{"compound": "CsLaO6Pb2", "space_group": "P4/mmm", "method": "SevenNet-0 (machine-learned potential)", "lowest ω_opt(Γ) (< 0 if imaginary) [1/cm]": -101.5}